First-principles data

- clean strained-Ge (001) surface (2×1, −3.0% in-plane strain), neutral Si atom on Ge's site, in-plane supercell area 1.20 nm²: RPBE//r2SCAN+rVV10 (remark: r2SCAN+rVV10 missed its lab check) segregation energy from the ninth to the sixth atomic layer, negative if favourable -0.01 eV